Simulation summary

Compound  Symmetry  Case  Theory  Remark  Result
tetragonal La₂Ir₄AlSn₃  P4̄m2  -  r2SCAN meta-GGA  -  lattice parameter a 4.407 Å; cell parameter along the c axis 10.93 Å
monoclinic ZnBF₅  C2/c  point defect Cd(Zn), 1 of 4 replaced  HSE06 hybrid DFT  -  lattice parameter a 7.272 Å; lattice constant b 8.185 Å; cell parameter along the c axis 7.317 Å; ⟨d⟩ from the doped site to its 2 NNs 2.090 Å; relative variation of the volume per atom 4.754 %
cubic LaPd₄Hg  F4̄3m  -  r2SCAN meta-GGA  -  lattice parameter a 7.670 Å; crystallographic density Dx 11.26 g/cm³; average nearest-neighbour interatomic distance 2.860 Å; average bond length from Pd to its 6 closest atoms 2.712 Å
wurtz-stannite Cu₂CdSiS₄  -  point defect Pt(Si), 1 of 4 replaced  r2SCAN meta-GGA  -  lattice parameter a 7.634 Å; lattice constant b 6.404 Å; cell parameter along the c axis 6.296 Å; ⟨d⟩ from the doped site to its 4 NNs 2.317 Å; relative variation of the volume per atom 0.634 %
hexagonal IrB₃  P6₃/mmc  -  r2SCAN meta-GGA  -  lattice parameter a 2.928 Å; cell parameter along the c axis 9.192 Å
quadruple perovskite LuFe₄Cu₃O₁₂  -  point defect Ni(Cu), 1 of 6 replaced  r2SCAN meta-GGA  doubtful  lattice parameter a 7.266 Å; ⟨d⟩ from the doped site to its 4 NNs 1.854 Å; relative variation of the volume per atom 0.007 %
orthorhombic CoNi₂Cu₃Al₆  Cmmm  point defect Cd(Al) (8-fold site), 4.17% Cd substitution  DFT (PBEsol)  -  lattice parameter a 5.908 Å; lattice constant b 17.31 Å; cell parameter along the c axis 2.887 Å; ⟨d⟩ from the doped site to its 8 NNs 2.636 Å; relative variation of the volume per atom 0.988 %
Nb5Mo4Al  P4/mmm  -  r2SCAN meta-GGA  -  lattice parameter a 3.260 Å; cell parameter along the c axis 15.75 Å